Simulation summary

bare Re(0001), etch step HBr(g) → Br (on 3 Re) + H (on 3 Re) (HBr breaking its H-Br bond), 1.05 nm² cell
functional: rev-vdW-DF2//r²SCAN+rVV10
remark: not checked against measurements
energy change from the separated reactants to the product: -2.58 eV

*CH₃CO → *CH₂CO + *H over Ru(101̄5)
functional: r²SCAN+rVV10//rev-vdW-DF2
remark: not checked against measurements
ΔE of reaction with adsorbates at infinite separation: -0.41 eV

AlClI(ads) → AlCl(ads) + I(ads) on Al-terminated γ-TiAl(110)
functional: r²SCAN+rVV10//rev-vdW-DF2
remark: this method puts whole depositions too far uphill; the slab's lower magnetic state isn't used
ΔE of reaction with adsorbates at infinite separation: 0.18 eV

*BHCl → *BCl + *H over Rh(211)
functional: r²SCAN+rVV10//rev-vdW-DF2
remark: not checked against measurements; the slab's lower magnetic state isn't used
ΔE of reaction with adsorbates at infinite separation: -0.47 eV

the reaction Ir(EtCp)(CO)2* → Ir(EtCp)(CO)* + CO* on Ir(111)
functional: r²SCAN+rVV10//rev-vdW-DF2
remark: this method puts whole depositions too far uphill
ΔE of reaction with adsorbates at infinite separation: -0.64 eV

the reaction BF2* → BF* + F* on Mo(111)
functional: RPBE//rev-vdW-DF2
remark: not checked against measurements
ΔE of reaction with adsorbates at infinite separation: -0.49 eV

the reaction CN* → C* + N* on Si-terminated CoSi2(111) precovered with 16.1 Si per nm², 1.12 nm² cell
functional: rev-vdW-DF2
remark: not checked against measurements; the surface itself rearranges; the products may have a lower form, or attract
ΔE of reaction with adsorbates at infinite separation: 1.18 eV

Si(110), with one H on each top Si atom, reaction aniline → NHPh* + H* (by N-H scission, opening one of the surface's Si-Si bonds), 1.25 nm² cell
functional: r²SCAN+rVV10
remark: not checked against measurements
reaction energy to the adsorbed products, relative to the separated reactants: -0.07 eV